Simulation summary

* orthorhombic Ba$_{2}$CdSb$_{2}$ in Cmc2$_{1}$, No. 36, (100) surface, d$_{slab}$ = 4.9 Å: HSE06 electron affinity 1.39 eV
* tetragonal Li$_{2}$Cu$_{2}$TiS$_{4}$ in I$\bar{4}$2m, No. 121, (001) surface, d$_{slab}$ = 22.5 Å: PBEsol electron affinity 2.15 eV
* trigonal RbTlZn$_{2}$Sb$_{2}$ in P$\bar{3}$m1, No. 164, (11$\bar{2}$0) surface, d$_{slab}$ = 9.0 Å: LDA electron affinity 3.18 eV
* orthorhombic MgCd$_{2}$SSe$_{2}$ in Imm2, No. 44, (100) surface, d$_{slab}$ = 12.6 Å: r2SCAN electron affinity 4.02 eV
* monoclinic In$_{3}$Ga$_{3}$SeTe$_{5}$ in Cm, No. 8, atomically thin sheet, 1L: mBEEF (remark: doubtful) electron affinity 3.80 eV
* orthorhombic ordered Mg$_{0.5}$Hg$_{0.5}$Te in Pmn2$_{1}$, No. 31, (100) surface, d$_{slab}$ = 6.9 Å: r2SCAN electron affinity 3.65 eV
* rhombohedral HfZrSnSe$_{6}$ in R3, No. 146, atomically thin sheet, 2-layer: HSE06+D3 electron affinity 5.57 eV
* tetragonal Mg$_{2}$Cd$_{3}$Se$_{2}$Te$_{3}$ in I$\bar{4}$m2, No. 119, (100) surface, d$_{slab}$ = 4.5 Å: WC electron affinity 3.65 eV